Computed values

Task: estimate the r²SCAN+rVV10 result for the reaction [C2H5O]* + Hf(NMe2)4 → NMe2* + [C2H5O]Hf(NMe2)3 (Hf(NMe2)4 = tetrakis(dimethylamido)hafnium) at a full inhibitor layer of ethanol (bound by EtOH → C2H5O* + ½ H2; 5.4 per nm²) on pristine Co(0001) (1.47 nm² surface unit cell) (remark: not checked against measurements; the separated products may be too high).
Answer: reaction energy including product desorption, relative to the separated reactants 0.48 eV

Q: What does HSE06-D3(BJ)//r²SCAN+rVV10 give for the reaction Mo(CO)6 → Mo(CO)5* + CO on H-terminated Si0.5Ge0.5(100)-(2×1) (one H per dimer atom) (1.22 nm² surface unit cell) (remark: not checked against measurements; one random arrangement of the alloy)?
A: The reaction energy before product desorption, relative to the separated reactants is 0.04 eV, the reaction energy including product desorption, relative to the separated reactants is 0.28 eV and the reaction energy for desorption of the gaseous product is 0.24 eV.

Task: estimate the rev-vdW-DF2 result for CH3CH(CH3)CH3(a) → CH3C(CH3)CH3(a) + H(a) on HfN(100)-Hf/N (remark: not checked against measurements; the program warned about an electronic state).
Answer: ΔEr (each adsorbed species calculated separately) -0.11 eV

Task: estimate the rev-vdW-DF2 result for the reaction CHCHCCHCH* → CHCHC* + C2H2* on Si-terminated PtSi(011) (axes b < a < c) (remark: not checked against measurements).
Answer: ΔEr (each adsorbed species calculated separately) 1.32 eV